Benchmark for F-Sm2Si2O7

Density
- calculated, DFT (r2SCAN): 5.24 g/cm³
- experiment: 5.26 g/cm³ (type F (triclinic), powder, X-ray density)
- experiment: 5.1 g/cm³ (type F (triclinic), powder, 293 K, pycnometer)